Computed values

W2IrPt (#25) | PET-OMat-S (machine-learned potential) | energy of formation -0.28 eV per atom
Cu2InGaO4 (#164) | SevenNet-l3i5+D3(BJ) (machine-learned potential) | energy of formation -1.20 eV per atom